Computed values

Formula	Symmetry	Theory	Result
tetragonal MnFeAs	P4/nmm	r2SCAN meta-GGA	As 4p electron count per atom (filled states) 4.2; band center ε_4p − EF of occupied As states -4.76 eV
La3N2S	#164	r2SCAN meta-GGA	S 3p electron count per atom (filled states) 4.6; band center ε_3p − EF of occupied S states -4.08 eV
MnSiO3 (manganese metasilicate)	#14	r2SCAN+U	Mn 3d electron count per atom (filled states) 5.2; mean energy of the filled manganese 3d states measured from the valence band edge -2.45 eV; Si 3p electron count per atom (filled states) 0.9; mean energy of the filled silicon 3p states measured from the valence band edge -6.05 eV; O 2p electron count per atom (filled states) 5.2; mean energy of the filled oxygen 2p states measured from the valence band edge -4.36 eV
C7H7AsO4	P21/c	r2SCAN+rVV10	As 4p electron count per atom (filled states) 2.1; mean energy of the filled arsenic 4p states measured from the valence band edge -3.26 eV; O 2p electron count per atom (filled states) 4.8; mean energy of the filled oxygen 2p states measured from the valence band edge -3.90 eV
Ti2CTe2	#164	r2SCAN+rVV10	Te 5p electron count per atom (filled states) 4.2; band center ε_5p − EF of occupied Te states -3.26 eV
Sr2Pd2Au15	#166	r2SCAN meta-GGA	Pd 4d electron count per atom (filled states) 9.6; band center ε_4d − EF of occupied Pd states -1.80 eV; Au 5d electron count per atom (filled states) 9.8; band center ε_5d − EF of occupied Au states -4.39 eV
LaNi2Ir	#166	r2SCAN meta-GGA	Ir 5d electron count per atom (filled states) 8.1; band center ε_5d − EF of occupied Ir states -2.95 eV
Ba7SrCu7CoO24	#160	r2SCAN meta-GGA	Ba 5p electron count per atom (filled states) 5.9; band center ε_5p − EF of occupied Ba states -9.61 eV; Cu 3d electron count per atom (filled states) 9.0; band center ε_3d − EF of occupied Cu states -3.23 eV; Co 3d electron count per atom (filled states) 6.8; band center ε_3d − EF of occupied Co states -4.40 eV